Relaxed structures from a DFT study of these cases:
- a layer of atomic N on the Ru(10-10) surface; 10.1 N atoms/nm²
- subsurface interstitial N under the Ru(10-10) surface
- inward diffusion of N at the Ru(10-10) surface
- outward diffusion of N at the Ru(10-10) surface
- the transition state for diffusion of N into the Ru(10-10) surface

They can include metastable forms, forms that only their symmetry keeps from distorting, and reference structures, such as a clean host or a free molecule. Many lattices were held, and may come from another functional. Learned potentials proposed many of the starting structures, and made any amorphous part.

A slab (7 N and 60 Ru atoms), relaxed in rev-vdW-DF2 with the first 18 atoms held:
67
Lattice="8.127 0 0 0 8.5463 0 0 0 23.7" pbc="T T F"
Ru 1.355 1.068 5.5
Ru 4.064 1.068 5.5
Ru 6.772 1.068 5.5
Ru 1.355 5.341 5.5
Ru 4.064 5.341 5.5
Ru 6.772 5.341 5.5
Ru 0 3.205 6.282
Ru 2.709 3.205 6.282
Ru 5.418 3.205 6.282
Ru 0 7.478 6.282
Ru 2.709 7.478 6.282
Ru 5.418 7.478 6.282
Ru 0 1.068 7.846
Ru 2.709 1.068 7.846
Ru 5.418 1.068 7.846
Ru 0 5.341 7.846
Ru 2.709 5.341 7.846
Ru 5.418 5.341 7.846
Ru 1.357 3.207 8.595
Ru 4.063 3.2 8.596
Ru 6.769 3.207 8.595
Ru 1.355 7.48 8.598
Ru 4.063 7.473 8.595
Ru 6.772 7.48 8.598
Ru 1.35 1.065 10.183
Ru 4.063 1.071 10.177
Ru 6.777 1.065 10.183
Ru 1.349 5.345 10.178
Ru 4.064 5.342 10.181
Ru 6.778 5.345 10.179
Ru 0 3.203 10.96
Ru 2.699 3.204 10.985
Ru 5.427 3.204 10.986
Ru 0 7.483 10.97
Ru 2.707 7.478 10.969
Ru 5.42 7.478 10.97
Ru 0 1.07 12.542
Ru 0 5.314 12.519
Ru 2.702 5.352 12.55
Ru 5.425 5.352 12.55
Ru 2.711 1.066 12.551
Ru 5.416 1.065 12.552
Ru 1.371 3.21 13.265
Ru 4.063 3.197 13.279
Ru 6.756 3.21 13.265
Ru 1.356 7.462 13.313
Ru 4.064 7.481 13.284
Ru 6.772 7.461 13.312
Ru 4.063 1.039 14.803
Ru 4.063 5.279 14.765
Ru 1.389 1.111 14.862
Ru 6.738 1.109 14.863
Ru 1.351 5.353 14.858
Ru 6.773 5.354 14.859
N 8.126 2.198 15.568
Ru 2.691 7.448 15.722
Ru 5.434 7.448 15.723
Ru 0.003 7.521 15.672
Ru 2.797 3.251 15.772
Ru 5.329 3.251 15.771
Ru 8.125 3.805 16.381
N 4.061 6.326 16.425
N 1.45 0.026 16.53
N 6.678 0.021 16.528
N 4.063 1.975 16.509
N 1.753 4.543 16.663
N 6.371 4.544 16.664

A slab (7 N and 60 Ru atoms), relaxed in rev-vdW-DF2 with the first 18 atoms held:
67
Lattice="8.127 0 0 0 8.5463 0 0 0 23.7" pbc="T T F"
Ru 1.355 1.068 5.5
Ru 4.064 1.068 5.5
Ru 6.772 1.068 5.5
Ru 1.355 5.341 5.5
Ru 4.064 5.341 5.5
Ru 6.772 5.341 5.5
Ru 0 3.205 6.282
Ru 2.709 3.205 6.282
Ru 5.418 3.205 6.282
Ru 0 7.478 6.282
Ru 2.709 7.478 6.282
Ru 5.418 7.478 6.282
Ru 0 1.068 7.846
Ru 2.709 1.068 7.846
Ru 5.418 1.068 7.846
Ru 0 5.341 7.846
Ru 2.709 5.341 7.846
Ru 5.418 5.341 7.846
Ru 1.352 3.206 8.601
Ru 4.069 3.204 8.601
Ru 6.771 3.208 8.6
Ru 1.354 7.476 8.598
Ru 4.065 7.475 8.598
Ru 6.771 7.478 8.596
Ru 1.362 1.067 10.176
Ru 4.062 1.067 10.175
Ru 6.773 1.067 10.173
Ru 1.358 5.343 10.187
Ru 4.056 5.344 10.188
Ru 6.767 5.337 10.177
Ru 0.007 3.202 10.97
Ru 2.713 3.206 10.964
Ru 5.406 3.204 10.992
Ru 0.004 7.482 10.967
Ru 2.709 7.478 10.975
Ru 5.415 7.479 10.969
Ru 0.019 1.071 12.537
Ru 2.727 1.099 12.526
Ru 2.692 5.341 12.533
Ru 8.099 5.322 12.521
Ru 5.414 1.067 12.569
Ru 5.408 5.333 12.579
Ru 1.355 3.21 13.299
Ru 4.054 3.215 13.316
Ru 6.772 3.2 13.313
Ru 1.35 7.485 13.284
Ru 4.064 7.458 13.292
Ru 6.767 7.469 13.259
Ru 1.362 1.016 14.796
Ru 4.084 0.99 14.811
Ru 6.805 1.086 14.777
Ru 1.294 5.394 14.812
Ru 6.796 5.412 14.83
Ru 4.022 5.334 14.92
Ru 5.533 3.171 15.729
Ru 8.058 3.171 15.731
Ru 5.458 7.489 15.74
Ru 2.773 7.465 15.802
Ru 8.104 7.532 15.784
Ru 2.701 2.811 15.999
N 2.494 4.617 15.979
N 6.689 0.146 16.485
N 1.083 1.926 16.542
N 4.334 1.976 16.538
N 6.79 4.415 16.505
N 4.238 6.389 16.584
N 1.371 7.479 16.948

A slab (7 N and 60 Ru atoms), relaxed in rev-vdW-DF2 with the first 18 atoms held:
67
Lattice="8.127 0 0 0 8.5463 0 0 0 23.7" pbc="T T F"
Ru 1.355 1.068 5.5
Ru 4.064 1.068 5.5
Ru 6.772 1.068 5.5
Ru 1.355 5.341 5.5
Ru 4.064 5.341 5.5
Ru 6.772 5.341 5.5
Ru 0 3.205 6.282
Ru 2.709 3.205 6.282
Ru 5.418 3.205 6.282
Ru 0 7.478 6.282
Ru 2.709 7.478 6.282
Ru 5.418 7.478 6.282
Ru 0 1.068 7.846
Ru 2.709 1.068 7.846
Ru 5.418 1.068 7.846
Ru 0 5.341 7.846
Ru 2.709 5.341 7.846
Ru 5.418 5.341 7.846
Ru 1.357 3.203 8.595
Ru 4.063 3.209 8.596
Ru 6.769 3.202 8.595
Ru 1.355 7.476 8.598
Ru 4.063 7.482 8.595
Ru 6.772 7.476 8.598
Ru 1.35 1.064 10.179
Ru 4.064 1.067 10.18
Ru 6.777 1.064 10.179
Ru 1.35 5.344 10.183
Ru 4.064 5.338 10.177
Ru 6.777 5.344 10.183
Ru 0 3.206 10.96
Ru 2.7 3.205 10.986
Ru 5.428 3.205 10.985
Ru 0 7.473 10.97
Ru 2.707 7.477 10.969
Ru 5.421 7.477 10.97
Ru 0 1.095 12.52
Ru 2.702 1.057 12.55
Ru 5.425 1.057 12.55
Ru 0 5.339 12.542
Ru 2.711 5.343 12.552
Ru 5.416 5.343 12.552
Ru 1.371 3.199 13.265
Ru 4.064 3.212 13.279
Ru 6.756 3.199 13.265
Ru 1.355 7.493 13.312
Ru 4.064 7.474 13.284
Ru 6.772 7.493 13.312
Ru 4.064 1.129 14.765
Ru 4.064 5.37 14.802
Ru 1.353 1.054 14.857
Ru 6.774 1.054 14.858
Ru 1.389 5.298 14.863
Ru 6.74 5.299 14.863
N 0.001 4.214 15.577
Ru 0.002 7.433 15.672
Ru 2.693 7.506 15.722
Ru 5.434 7.506 15.722
Ru 2.798 3.157 15.77
Ru 5.33 3.157 15.77
N 4.063 0.083 16.426
Ru 0 2.603 16.38
N 4.064 4.433 16.508
N 1.451 6.386 16.531
N 6.677 6.387 16.53
N 1.755 1.865 16.662
N 6.373 1.865 16.663

A slab (7 N and 60 Ru atoms), relaxed in rev-vdW-DF2 with the first 18 atoms held:
67
Lattice="8.127 0 0 0 8.5463 0 0 0 23.7" pbc="T T F"
Ru 1.355 1.068 5.5
Ru 4.064 1.068 5.5
Ru 6.772 1.068 5.5
Ru 1.355 5.341 5.5
Ru 4.064 5.341 5.5
Ru 6.772 5.341 5.5
Ru 0 3.205 6.282
Ru 2.709 3.205 6.282
Ru 5.418 3.205 6.282
Ru 0 7.478 6.282
Ru 2.709 7.478 6.282
Ru 5.418 7.478 6.282
Ru 0 1.068 7.846
Ru 2.709 1.068 7.846
Ru 5.418 1.068 7.846
Ru 0 5.341 7.846
Ru 2.709 5.341 7.846
Ru 5.418 5.341 7.846
Ru 1.355 3.202 8.598
Ru 4.064 3.208 8.598
Ru 6.77 3.202 8.598
Ru 1.355 7.478 8.596
Ru 4.063 7.482 8.6
Ru 6.774 7.476 8.594
Ru 1.351 1.068 10.179
Ru 4.064 1.067 10.18
Ru 6.77 1.071 10.18
Ru 1.355 5.344 10.175
Ru 4.064 5.338 10.181
Ru 6.773 5.342 10.181
Ru 2.709 3.204 10.971
Ru 5.416 3.208 10.978
Ru 8.124 3.204 10.962
Ru 2.711 7.484 10.963
Ru 5.417 7.476 10.967
Ru 8.124 7.477 10.961
Ru 8.117 1.079 12.543
Ru 2.714 5.335 12.546
Ru 0.007 5.351 12.542
Ru 2.7 1.069 12.567
Ru 5.414 1.062 12.57
Ru 5.422 5.336 12.574
Ru 1.346 3.207 13.284
Ru 4.057 3.195 13.311
Ru 6.768 3.214 13.303
Ru 1.351 7.478 13.299
Ru 4.074 7.478 13.282
Ru 6.771 7.486 13.294
Ru 1.334 1.04 14.839
Ru 6.773 1.023 14.83
Ru 4.049 1.084 14.834
Ru 1.356 5.33 14.814
Ru 6.821 5.332 14.845
Ru 4.045 5.399 14.81
Ru 2.695 7.482 15.591
Ru 8.103 3.136 15.68
Ru 5.453 3.209 15.71
Ru 2.631 3.265 15.72
Ru 0.089 7.398 15.727
Ru 5.408 7.474 15.734
N 4.074 4.309 16.429
N 4.002 0.026 16.478
N 6.687 2.02 16.506
N 1.424 2.058 16.504
N 6.683 6.337 16.504
N 0.495 7.973 17.597
N 0.633 8.267 18.674

A slab (7 N and 60 Ru atoms), relaxed in rev-vdW-DF2 with the first 18 atoms held:
67
Lattice="8.127 0 0 0 8.5463 0 0 0 23.7" pbc="T T F"
Ru 1.355 1.068 5.5
Ru 4.064 1.068 5.5
Ru 6.772 1.068 5.5
Ru 1.355 5.341 5.5
Ru 4.064 5.341 5.5
Ru 6.772 5.341 5.5
Ru 0 3.205 6.282
Ru 2.709 3.205 6.282
Ru 5.418 3.205 6.282
Ru 0 7.478 6.282
Ru 2.709 7.478 6.282
Ru 5.418 7.478 6.282
Ru 0 1.068 7.846
Ru 2.709 1.068 7.846
Ru 5.418 1.068 7.846
Ru 0 5.341 7.846
Ru 2.709 5.341 7.846
Ru 5.418 5.341 7.846
Ru 1.359 3.207 8.606
Ru 4.066 3.209 8.6
Ru 6.77 3.204 8.598
Ru 1.352 7.477 8.596
Ru 4.068 7.475 8.588
Ru 6.772 7.475 8.595
Ru 1.358 1.07 10.182
Ru 4.071 1.071 10.171
Ru 6.768 1.07 10.177
Ru 1.351 5.337 10.198
Ru 4.07 5.339 10.183
Ru 6.774 5.338 10.19
Ru 2.716 7.475 10.939
Ru 0 3.211 10.965
Ru 2.713 3.208 10.976
Ru 5.425 3.203 10.991
Ru 5.413 7.477 10.988
Ru 8.122 7.471 10.977
Ru 2.691 1.052 12.506
Ru 8.116 1.112 12.515
Ru 2.731 5.336 12.54
Ru 8.109 5.333 12.549
Ru 5.426 1.084 12.554
Ru 5.412 5.322 12.576
Ru 1.345 7.457 13.207
Ru 1.363 3.222 13.305
Ru 4.063 3.198 13.337
Ru 4.07 7.495 13.254
Ru 6.759 7.46 13.261
Ru 6.776 3.207 13.353
Ru 1.394 0.992 14.73
Ru 6.774 0.952 14.797
Ru 4.045 1.066 14.872
Ru 1.382 5.426 14.898
Ru 4.071 5.398 14.878
Ru 6.756 5.453 14.956
Ru 5.467 3.134 15.735
Ru 2.738 3.151 15.737
Ru 0.169 7.547 15.682
Ru 0.071 2.915 15.844
N 2.686 6.447 15.793
Ru 5.156 7.565 15.794
N 0.05 4.742 16.098
N 1.616 1.778 16.523
N 6.679 1.903 16.516
N 4.104 4.224 16.494
N 6.763 6.981 16.477
Ru 2.607 8.155 16.472
N 4.326 0.462 16.746

A slab (7 N and 60 Ru atoms), relaxed in rev-vdW-DF2 with the first 18 atoms held:
67
Lattice="8.127 0 0 0 8.5463 0 0 0 23.7" pbc="T T F"
Ru 1.355 1.068 5.5
Ru 4.064 1.068 5.5
Ru 6.772 1.068 5.5
Ru 1.355 5.341 5.5
Ru 4.064 5.341 5.5
Ru 6.772 5.341 5.5
Ru 0 3.205 6.282
Ru 2.709 3.205 6.282
Ru 5.418 3.205 6.282
Ru 0 7.478 6.282
Ru 2.709 7.478 6.282
Ru 5.418 7.478 6.282
Ru 0 1.068 7.846
Ru 2.709 1.068 7.846
Ru 5.418 1.068 7.846
Ru 0 5.341 7.846
Ru 2.709 5.341 7.846
Ru 5.418 5.341 7.846
Ru 1.357 3.208 8.601
Ru 4.061 3.212 8.595
Ru 6.769 3.207 8.601
Ru 1.355 7.472 8.598
Ru 4.064 7.476 8.598
Ru 6.773 7.474 8.593
Ru 1.352 1.063 10.171
Ru 4.064 1.067 10.16
Ru 6.779 1.072 10.172
Ru 1.352 5.344 10.202
Ru 4.065 5.342 10.191
Ru 6.78 5.341 10.193
Ru 0.002 3.213 10.961
Ru 2.707 3.204 10.979
Ru 5.419 3.211 10.971
Ru 0.01 7.468 10.975
Ru 2.71 7.482 10.95
Ru 5.419 7.476 10.972
Ru 2.698 1.056 12.546
Ru 5.406 1.079 12.513
Ru 8.123 1.107 12.504
Ru 2.718 5.331 12.551
Ru 5.404 5.319 12.572
Ru 8.112 5.341 12.573
Ru 6.75 7.457 13.234
Ru 1.358 3.206 13.293
Ru 4.059 3.198 13.307
Ru 6.774 3.22 13.316
Ru 4.088 7.456 13.268
Ru 1.317 7.465 13.36
Ru 6.773 1.022 14.687
Ru 1.335 1.064 14.786
Ru 4.08 1.091 14.802
Ru 4.071 5.349 14.855
Ru 1.357 5.397 14.945
Ru 6.811 5.411 15.067
N 0.924 7.302 15.411
Ru 2.809 7.523 15.612
Ru 5.384 7.542 15.667
Ru 2.683 3.15 15.759
Ru 5.48 3.118 15.756
Ru 8.103 3.065 15.758
N 0.147 4.82 16.312
N 4.119 4.222 16.449
N 4.029 0.13 16.509
N 6.8 1.772 16.517
N 6.872 6.81 16.478
N 1.43 1.914 16.55
Ru 7.913 8.357 16.582

A slab (7 N and 60 Ru atoms), relaxed in rev-vdW-DF2 with the first 18 atoms held:
67
Lattice="8.127 0 0 0 8.5463 0 0 0 23.7" pbc="T T F"
Ru 1.355 1.068 5.5
Ru 4.064 1.068 5.5
Ru 6.772 1.068 5.5
Ru 1.355 5.341 5.5
Ru 4.064 5.341 5.5
Ru 6.772 5.341 5.5
Ru 0 3.205 6.282
Ru 2.709 3.205 6.282
Ru 5.418 3.205 6.282
Ru 0 7.478 6.282
Ru 2.709 7.478 6.282
Ru 5.418 7.478 6.282
Ru 0 1.068 7.846
Ru 2.709 1.068 7.846
Ru 5.418 1.068 7.846
Ru 0 5.341 7.846
Ru 2.709 5.341 7.846
Ru 5.418 5.341 7.846
Ru 1.358 3.204 8.605
Ru 4.064 3.207 8.599
Ru 6.771 3.203 8.606
Ru 1.355 7.478 8.595
Ru 4.063 7.477 8.593
Ru 6.77 7.477 8.595
Ru 1.352 1.07 10.18
Ru 4.066 1.066 10.181
Ru 6.773 1.069 10.187
Ru 1.352 5.343 10.188
Ru 4.066 5.337 10.18
Ru 6.777 5.332 10.186
Ru 0.002 3.201 10.975
Ru 2.709 3.195 10.972
Ru 5.42 3.191 10.97
Ru 2.712 7.49 10.952
Ru 5.433 7.481 10.97
Ru 8.116 7.474 10.964
Ru 2.735 5.295 12.499
Ru 5.398 5.315 12.526
Ru 8.106 5.336 12.528
Ru 0.004 1.09 12.551
Ru 2.68 1.098 12.583
Ru 5.421 1.08 12.563
Ru 1.333 7.483 13.229
Ru 4.091 7.501 13.229
Ru 1.349 3.219 13.334
Ru 6.767 3.217 13.323
Ru 6.764 7.465 13.29
Ru 4.066 3.172 13.355
N 2.727 6.842 14.631
Ru 6.803 1.024 14.826
Ru 6.804 5.409 14.849
Ru 1.304 1.006 14.88
Ru 4.048 1.033 14.906
Ru 1.356 5.448 14.894
Ru 4.107 5.441 14.854
Ru 0.006 3.24 15.72
Ru 2.758 3.211 15.73
Ru 5.418 3.186 15.709
Ru 8.107 7.473 15.87
Ru 5.35 7.617 15.91
Ru 2.64 7.799 16.242
N 8.109 5.186 16.27
N 1.458 2.123 16.503
N 6.705 2.066 16.469
N 4.116 4.359 16.481
N 4.093 0.322 16.764
N 6.78 7.666 17.061

A slab (7 N and 60 Ru atoms), relaxed in rev-vdW-DF2 with the first 18 atoms held:
67
Lattice="8.127 0 0 0 8.5463 0 0 0 23.7" pbc="T T F"
Ru 1.355 1.068 5.5
Ru 4.064 1.068 5.5
Ru 6.772 1.068 5.5
Ru 1.355 5.341 5.5
Ru 4.064 5.341 5.5
Ru 6.772 5.341 5.5
Ru 0 3.205 6.282
Ru 2.709 3.205 6.282
Ru 5.418 3.205 6.282
Ru 0 7.478 6.282
Ru 2.709 7.478 6.282
Ru 5.418 7.478 6.282
Ru 0 1.068 7.846
Ru 2.709 1.068 7.846
Ru 5.418 1.068 7.846
Ru 0 5.341 7.846
Ru 2.709 5.341 7.846
Ru 5.418 5.341 7.846
Ru 1.357 3.205 8.604
Ru 4.065 3.21 8.601
Ru 6.77 3.203 8.602
Ru 1.353 7.475 8.598
Ru 4.065 7.48 8.597
Ru 6.773 7.477 8.593
Ru 1.345 1.068 10.18
Ru 4.064 1.069 10.184
Ru 6.772 1.069 10.18
Ru 1.347 5.341 10.188
Ru 4.076 5.337 10.185
Ru 6.776 5.339 10.184
Ru 2.709 3.194 10.968
Ru 5.423 3.2 10.982
Ru 8.123 3.207 10.97
Ru 2.709 7.487 10.957
Ru 5.42 7.482 10.969
Ru 8.119 7.472 10.955
Ru 8.104 1.122 12.523
Ru 0.016 5.327 12.543
Ru 2.736 5.321 12.499
Ru 5.415 5.325 12.549
Ru 2.699 1.075 12.559
Ru 5.422 1.076 12.579
Ru 4.07 7.478 13.246
Ru 1.363 3.216 13.307
Ru 4.066 3.201 13.313
Ru 6.748 7.435 13.298
Ru 1.374 7.46 13.264
Ru 6.776 3.242 13.376
N 8.116 8.052 14.743
Ru 4.024 1.076 14.827
Ru 1.382 5.37 14.826
Ru 4.04 5.413 14.795
Ru 1.309 1.001 14.863
Ru 6.764 0.98 14.852
Ru 6.82 5.395 15.093
Ru 2.766 7.463 15.633
Ru 2.74 3.212 15.73
Ru 5.39 3.206 15.719
Ru 8.1 3.172 15.761
Ru 5.252 7.481 15.79
N 0.291 5.07 16.378
Ru 0.148 7.083 16.364
N 3.93 0.164 16.546
N 6.656 2.031 16.49
N 1.474 2.063 16.489
N 4.072 4.384 16.46
N 6.4 6.464 16.772

A slab (7 N and 60 Ru atoms), relaxed in rev-vdW-DF2 with the first 18 atoms held:
67
Lattice="8.127 0 0 0 8.5463 0 0 0 23.7" pbc="T T F"
Ru 1.355 1.068 5.5
Ru 4.064 1.068 5.5
Ru 6.772 1.068 5.5
Ru 1.355 5.341 5.5
Ru 4.064 5.341 5.5
Ru 6.772 5.341 5.5
Ru 0 3.205 6.282
Ru 2.709 3.205 6.282
Ru 5.418 3.205 6.282
Ru 0 7.478 6.282
Ru 2.709 7.478 6.282
Ru 5.418 7.478 6.282
Ru 0 1.068 7.846
Ru 2.709 1.068 7.846
Ru 5.418 1.068 7.846
Ru 0 5.341 7.846
Ru 2.709 5.341 7.846
Ru 5.418 5.341 7.846
Ru 1.356 3.206 8.603
Ru 4.061 3.21 8.597
Ru 6.771 3.209 8.602
Ru 1.355 7.476 8.598
Ru 4.061 7.477 8.597
Ru 6.773 7.473 8.597
Ru 1.355 1.066 10.165
Ru 4.075 1.073 10.164
Ru 6.772 1.074 10.164
Ru 1.352 5.343 10.187
Ru 4.064 5.338 10.18
Ru 6.778 5.341 10.185
Ru 2.713 3.204 10.968
Ru 5.421 3.194 10.984
Ru 8.126 3.208 10.971
Ru 2.715 7.486 10.965
Ru 5.429 7.482 10.978
Ru 8.121 7.479 10.964
Ru 2.773 1.044 12.539
Ru 8.071 1.053 12.532
Ru 2.729 5.346 12.527
Ru 5.391 5.326 12.528
Ru 8.121 5.365 12.542
Ru 5.429 1.07 12.591
Ru 4.081 3.205 13.337
Ru 6.742 3.224 13.332
Ru 4.086 7.466 13.262
Ru 6.748 7.467 13.307
Ru 1.348 3.25 13.368
Ru 1.376 7.476 13.368
N 1.361 1.321 13.839
Ru 6.779 5.345 14.837
Ru 4.094 5.421 14.813
Ru 4.054 1.046 14.888
Ru 6.835 0.998 14.887
Ru 1.336 5.361 14.866
Ru 1.272 0.964 15.681
Ru 5.392 3.192 15.718
Ru 2.722 7.412 15.665
Ru 2.726 3.306 15.825
Ru 8.025 3.287 15.836
Ru 0.038 7.32 15.898
Ru 5.399 7.531 15.882
N 0.019 5.25 16.302
N 6.663 2.052 16.518
N 4.132 4.39 16.492
N 3.899 0.063 16.554
N 1.448 2.396 16.87
N 6.704 7.479 17.075

A slab (7 N and 60 Ru atoms), relaxed in rev-vdW-DF2 with the first 18 atoms held:
67
Lattice="8.127 0 0 0 8.5463 0 0 0 23.7" pbc="T T F"
Ru 1.355 1.068 5.5
Ru 4.064 1.068 5.5
Ru 6.772 1.068 5.5
Ru 1.355 5.341 5.5
Ru 4.064 5.341 5.5
Ru 6.772 5.341 5.5
Ru 0 3.205 6.282
Ru 2.709 3.205 6.282
Ru 5.418 3.205 6.282
Ru 0 7.478 6.282
Ru 2.709 7.478 6.282
Ru 5.418 7.478 6.282
Ru 0 1.068 7.846
Ru 2.709 1.068 7.846
Ru 5.418 1.068 7.846
Ru 0 5.341 7.846
Ru 2.709 5.341 7.846
Ru 5.418 5.341 7.846
Ru 1.358 3.207 8.605
Ru 4.064 3.212 8.604
Ru 6.771 3.195 8.558
Ru 1.356 7.482 8.596
Ru 4.063 7.484 8.592
Ru 6.772 7.483 8.596
Ru 6.774 5.361 10.139
Ru 1.354 1.042 10.189
Ru 4.055 1.048 10.185
Ru 6.764 1.053 10.182
Ru 1.375 5.378 10.185
Ru 4.038 5.365 10.176
Ru 0.102 3.178 10.891
Ru 5.313 3.179 10.906
Ru 2.701 3.205 11.006
Ru 2.71 7.488 10.978
Ru 5.417 7.486 10.995
Ru 8.118 7.49 10.981
N 6.775 4.052 11.894
Ru 2.704 1.074 12.581
Ru 5.438 1.091 12.6
Ru 8.109 1.103 12.564
Ru 2.735 5.348 12.56
Ru 0.053 5.365 12.617
Ru 5.361 5.337 12.657
Ru 1.4 3.215 13.318
Ru 1.37 7.511 13.315
Ru 4.073 7.494 13.279
Ru 6.753 7.481 13.327
Ru 4.021 3.187 13.404
Ru 6.831 3.218 13.669
Ru 1.338 1.051 14.843
Ru 4.022 1.047 14.876
Ru 6.739 0.965 14.877
Ru 1.347 5.379 14.892
Ru 4.027 5.427 14.883
Ru 6.757 5.451 15.103
Ru 0.115 7.539 15.691
Ru 2.62 7.486 15.653
Ru 2.753 3.189 15.801
Ru 5.298 3.158 15.809
Ru 5.27 7.524 15.824
Ru 8.072 2.861 16.081
N 0.11 4.703 16.13
N 3.868 0.055 16.578
N 1.573 1.95 16.594
N 6.487 1.915 16.612
N 4.049 4.413 16.564
N 6.791 6.878 16.664

A slab (7 N and 60 Ru atoms), relaxed in rev-vdW-DF2 with the first 18 atoms held:
67
Lattice="8.127 0 0 0 8.5463 0 0 0 23.7" pbc="T T F"
Ru 1.355 1.068 5.5
Ru 4.064 1.068 5.5
Ru 6.772 1.068 5.5
Ru 1.355 5.341 5.5
Ru 4.064 5.341 5.5
Ru 6.772 5.341 5.5
Ru 0 3.205 6.282
Ru 2.709 3.205 6.282
Ru 5.418 3.205 6.282
Ru 0 7.478 6.282
Ru 2.709 7.478 6.282
Ru 5.418 7.478 6.282
Ru 0 1.068 7.846
Ru 2.709 1.068 7.846
Ru 5.418 1.068 7.846
Ru 0 5.341 7.846
Ru 2.709 5.341 7.846
Ru 5.418 5.341 7.846
Ru 1.373 3.2 8.599
Ru 4.067 3.204 8.614
Ru 6.758 3.199 8.596
Ru 1.358 7.477 8.596
Ru 4.064 7.482 8.602
Ru 6.767 7.476 8.59
Ru 1.354 1.049 10.171
Ru 4.067 1.065 10.193
Ru 6.765 1.052 10.17
Ru 4.071 5.344 10.189
Ru 1.379 5.353 10.182
Ru 6.743 5.352 10.179
Ru 8.125 3.302 10.823
Ru 8.12 7.42 10.899
Ru 2.716 3.193 11
Ru 5.417 3.191 11.017
Ru 2.718 7.494 10.962
Ru 5.416 7.487 10.985
Ru 8.113 0.759 12.539
Ru 2.759 5.354 12.532
Ru 5.426 1.049 12.602
Ru 2.704 1.05 12.592
N 8.097 2.624 12.586
Ru 5.386 5.353 12.57
Ru 8.123 5.376 12.573
Ru 4.067 3.185 13.319
Ru 1.414 7.419 13.346
Ru 4.067 7.472 13.272
Ru 1.487 3.333 13.446
Ru 6.709 7.411 13.388
Ru 6.642 3.354 13.527
Ru 1.336 1.016 14.863
Ru 6.743 0.99 14.872
Ru 4.027 1.06 14.86
Ru 4.037 5.405 14.878
Ru 1.361 5.385 14.955
Ru 6.763 5.415 15.083
Ru 0.116 7.514 15.707
Ru 2.644 7.479 15.674
Ru 2.701 3.171 15.826
Ru 5.341 3.155 15.82
Ru 5.287 7.511 15.797
Ru 8.096 2.902 16.006
N 0.101 4.747 16.19
N 4.039 4.365 16.541
N 3.907 0.076 16.553
N 1.534 1.89 16.621
N 6.544 1.892 16.606
N 6.779 6.918 16.691

A slab (7 N and 60 Ru atoms), relaxed in rev-vdW-DF2 with the first 18 atoms held:
67
Lattice="8.127 0 0 0 8.5463 0 0 0 23.7" pbc="T T F"
Ru 1.355 1.068 5.5
Ru 4.064 1.068 5.5
Ru 6.772 1.068 5.5
Ru 1.355 5.341 5.5
Ru 4.064 5.341 5.5
Ru 6.772 5.341 5.5
Ru 0 3.205 6.282
Ru 2.709 3.205 6.282
Ru 5.418 3.205 6.282
Ru 0 7.478 6.282
Ru 2.709 7.478 6.282
Ru 5.418 7.478 6.282
Ru 0 1.068 7.846
Ru 2.709 1.068 7.846
Ru 5.418 1.068 7.846
Ru 0 5.341 7.846
Ru 2.709 5.341 7.846
Ru 5.418 5.341 7.846
Ru 1.358 3.193 8.625
Ru 4.066 3.195 8.574
Ru 6.771 3.193 8.576
Ru 1.355 7.469 8.621
Ru 4.058 7.497 8.598
Ru 6.778 7.493 8.601
Ru 3.944 5.217 10.141
Ru 1.345 1.059 10.206
Ru 4.014 1.13 10.163
Ru 6.822 1.133 10.171
Ru 6.889 5.22 10.15
Ru 1.348 5.353 10.245
Ru 0.026 3.191 11.038
Ru 2.676 3.182 11.041
Ru 5.427 3.161 11.038
Ru 0.002 7.491 10.989
Ru 2.697 7.502 10.977
Ru 5.417 7.79 10.999
N 5.412 5.938 11.088
Ru 2.7 1.048 12.604
Ru 8.122 1.073 12.573
Ru 0.01 5.342 12.604
Ru 2.738 5.325 12.576
Ru 5.433 1.122 12.674
Ru 5.429 5.197 12.826
Ru 1.364 3.201 13.331
Ru 1.37 7.462 13.325
Ru 4.084 7.479 13.307
Ru 6.751 7.463 13.343
Ru 4.021 3.159 13.427
Ru 6.833 3.181 13.447
Ru 1.349 1.018 14.853
Ru 4.03 1.032 14.897
Ru 6.758 0.969 14.877
Ru 1.382 5.366 14.913
Ru 4.021 5.4 14.936
Ru 6.8 5.392 15.071
Ru 0.109 7.508 15.69
Ru 2.628 7.471 15.672
Ru 5.321 3.139 15.795
Ru 2.771 3.156 15.839
Ru 5.305 7.491 15.819
Ru 8.113 2.849 16.022
N 0.155 4.674 16.144
N 3.913 0.005 16.589
N 1.578 1.909 16.608
N 6.53 1.916 16.6
N 4.085 4.37 16.594
N 6.802 6.768 16.645
